First-principles data

According to r2SCAN, Sm3Ni2B2N3 [I4/mmm] has a r2SCAN electron-phonon resistivity at room temperature in the lowest-resistivity direction of 29.36 micro-ohm cm, a resistivity anisotropy ρ_max/ρ_min (r2SCAN) of 1.89, a phonon contribution to the resistivity at 77 K (Ziman formula, r2SCAN meta-GGA) of 2.66 micro-ohm cm, a temperature coefficient of the phonon-limited resistivity at room temperature of 0.451 % per K, a Drude mean free time of electrons at room temperature from the r2SCAN functional of 10.4 fs and a ħω_p (r²SCAN) of 3.68 eV.
At the r2SCAN level, Na5Ba4SrMg5Ga5Se20 [I-4] shows a maximum longitudinal piezoelectric constant e_33 of 0.44 C/m2, a maximum longitudinal piezoelectric strain coefficient of 17.9 pC/N, a maximum longitudinal piezoelectric voltage coefficient of 157.4 mV m/N, a maximum shear piezoelectric coefficient of 79.2 pC/N, a hydrostatic piezoelectric charge coefficient of 0.0 pC/N and a maximum thickness-extensional electromechanical coupling k_t² of 3.5 %.
According to r2SCAN, Ta2CaKO6 [No. 31] has a minimum principal-axis plasma energy ħω_p,min of 3.64 eV, an intermediate principal plasma energy normalized to the largest of 0.98, a flat-surface absorptance averaged over the solar spectrum of 53 %, a T_vis (daylight, 10 nm thick film) of 97 %, a negative of the ratio of the real to the imaginary part of the permittivity at 633 nm of 0.00 and a reflectance at 633 nm of 4 %.
According to r2SCAN, GePN3 [Cc] has a shear modulus G of 93 GPa and an elastic modulus of 221 GPa.
At the r2SCAN level, Pb2Sb2O7 [No. 109] shows a calculated density of 8.40 g cm⁻³, an E_compound − E_competing phases of 87 meV atom⁻¹, a cohesive energy E_c of 4.20 eV per atom and a density of states at the Fermi level of 0.28 per eV per atom.
According to r2SCAN+rVV10, Be2MgSi2 [No. 164] has a magnetization M of 0.0 Bohr magnetons per atom.
According to r2SCAN, TaAuLi2Te4 [No. 12] has a calculated density of 7.49 g cm⁻³, an E_compound − E_competing phases of 207 meV atom⁻¹, a cohesive energy E_c of 3.39 eV per atom and a density of states at the Fermi level of 0.33 per eV per atom.
According to r2SCAN, the (11-20) surface of RbAg2Au3 [P6/mmm] has a specific surface energy of 0.7 J m-2.
According to r2SCAN+rVV10, Cu2BaSiTe4 [No. 152] has a volume per atom of 30 Å^3/atom.
At the r2SCAN level, YO [R-3m] shows a magnetization M of 0.0 Bohr magnetons per atom.
According to r2SCAN+rVV10, Co5V3TiScLi3Ge5 [No. 44] has a volume per atom of 14 Å^3/atom.
According to r2SCAN+rVV10, the (112) surface of BaAu2Bi2 [I4/mmm] has an E_vac − E_F of 3.6 eV.
At the r2SCAN level, NbTi3N4 [No. 156] shows a r2SCAN Fermi-surface spread of the superconducting gap Δ_k, including any spin-orbit correction of 37 %, a clean-limit London penetration depth (r2SCAN, with any spin-orbit correction) of 57 nm, a ξ_clean (r²SCAN, incl. spin-orbit coupling correction, if any) of 39 nm, an electron–phonon coupling constant times mean square phonon energy (r2SCAN, including any spin–orbit correction) of 1209 meV² and an α²F-weighted log-average phonon energy from r2SCAN, including any correction for SOC of 34.2 meV.
According to r2SCAN, ZnGdPO [No. 166] has a volume per atom of 17 Å^3/atom.
According to r2SCAN+DMFT at 600 K with no U on the anions, paramagnetic, at long wavelengths, Cr3O5 [No. 2] (double counting: following, bands: r2scan, kelvin: 600, wavelength: 633) has a zero-frequency electronic refractive index n(0) within DMFT of 2.79.
At the r2SCAN level, Al2Ga2GeO8 [No. 12] shows a volume per atom of 10 Å^3/atom.